Calculated properties

hexagonal C in P6_3/mmc, #194 (graphite-type) was studied in optB88-vdW, where its lattice constant a equals 2.466 Å and its lattice parameter c equals 6.709 Å.
the gas-phase oxidative addition Rh(EtCp)(CO) + H2 → RhH2(EtCp)(CO) was studied in PW6B95-D3(BJ)//ωB97X-D3(BJ) (remark: the same calculation in ωB97M-V missed its lab check on transition metals' reaction enthalpies), where its H(products) − H(reactants) at 298 K equals -138.3 kJ/mol.
Disorder due to antisite defects in tetragonal Al3Ta in I4/mmm, #139 (D0_22 phase, LRO parameter η = 0.75, 1 = fully ordered, 0 = fully disordered) was studied in PBEsol, where its density of states at the Fermi level equals 0.36 states/(eV atom) and its energy per atom relative to the perfect crystal equals 0.122 eV/atom.
A substrate-free layer, 3.1 nm thick, parallel to the (111) plane of cubic Cu in Fm-3m, #225 (slab of 15 atomic layers, ordered H adlayer (9 atoms/nm²) on the top surface, 300 K, transport along [10-1]) was studied in RPBE on rescaled r2SCAN geometries (remark: not checked against measurements), where its ballistic conductance per unit width equals 32.4 G₀/nm, its Sharvin conductance per unit cross section GSh/A equals 0.789 ×10¹⁵ S/m², its ballistic conductance per unit area normalised by its bulk value equals 0.706, its ratio of electrical conductivity to that of the bulk for a common constant relaxation time equals 0.532 and its fraction of the adsorbate-free film's ballistic conductance along the same lattice direction equals 0.713.
Within rev-vdW-DF2//r2SCAN+rVV10, SiH2(NHtBu)2 adsorbed on α-quartz SiO2(0001) with 9.7 geminal silanols per nm² (molecularly adsorbed at 0.70 per nm²) (remark: the same calculation in r2SCAN+rVV10 missed its lab check) is found to have a binding energy to the surface (negative if bound) of -0.81 eV.
Within B2GP-PLYP-D3(BJ)//ωB97X-D3(BJ), the gas-phase ion-pair formation e⁻ + BCl2(OtBu) → BCl2⁻ + OtBu⁺ (rearranged) + e⁻ (remark: not checked against measurements) is found to have a thermochemical threshold at 0 K of 10.42 eV.
a free-standing (001) film of 6 cation layers cut from polar orthorhombic (Pca21) HfO2 (polar axis c, 1×2 cell, with 1 × (OH⁻ added on the positive face and H⁺ added on the negative face) per 52 Å² cell) was studied in r2SCAN on r2SCAN+rVV10 geometries (remark: not checked against measurements; includes the effect of the field from its faces' net charge; rough, as the bare film leaves this phase), where its ΔE per surface charge pair added by H2O uptake, vs. the bare slab (negative if favorable) equals 0.479 eV.
The reaction [C4H10O3Si]H* + HfCp(NMe2)3 → [C4H10O3Si]Hf(C5H5)(NMe2)2* + HNMe2 (HfCp(NMe2)3 = (cyclopentadienyl)tris(dimethylamido)hafnium) at a full inhibitor layer of butyltrihydroxysilane (bound by Si(nBu)(OH)3 + NH2* → SiC4H11O3* + NH3; 3.4 per nm²), less one molecule per cell, on a-Si3N4 with 4.3 NH2/nm² and 4.3 NH/nm² (simulation cell cross-section 1.16 nm²) was studied in rev-vdW-DF2//r2SCAN+rVV10 (remark: not checked against measurements; its edge-sharing tetrahedra may be unusually reactive; one patch of a glass that a learned potential made; the reference layer relaxed to a lower form; the slab has a lower form), where its apparent activation energy relative to the separated reactants equals -0.97 eV, its activation barrier from the adsorbed state equals 0.15 eV, its ΔEr for forming the adsorbed products from the non-interacting reactants equals -1.58 eV and its energy of the separated products relative to the separated reactants equals -1.32 eV.
Within r2SCAN+rVV10//rev-vdW-DF2, the reaction Al(CH3CH(CH2)CH3)(Cp)* → Al(CH3CH(CH2)CH3)* + (Cp)* on Al-terminated Al3Ti(110) (remark: this method puts whole depositions too far uphill) is found to have an energy change of the surface reaction, each species adsorbed on its own of -0.04 eV.
Within ωB97M-V without VV10//ωB97X-D3(BJ), gaseous AlF2Br (name: bromodifluoroaluminium) is found to have a magnitude of the dipole moment of 0.72 D.
Within PBEsol ΔSCF on r2SCAN+rVV10 geometries, an N atom (bonded to 2 C and Hf, and to Ru of the surface) of intact adsorbed HfCp(NMe2)3 on Ru(0001)-(2×2) with 0.25 ML of O in hcp sites (θ = 0.99 nm⁻²) (remark: not checked against measurements) is found to have a N 1s CLS (ref.: N bonded to 2 C and Hf in HfCp(NMe2)3 gas, WF of adsorbate-free surface added) of 0.39 eV.
an isolated neutral S–Bi atom pair (vs. Ecm, classical scattering on the repulsive part of V(r), lowest state found) was studied in scalar-relativistic PBE0 (remark: not checked against measurements), where its MTCS at 100 eV equals 4.66 Å², its MTCS at 300 eV equals 2.83 Å², its MTCS at 1000 eV equals 1.51 Å² and its MTCS at 3000 eV equals 0.761 Å².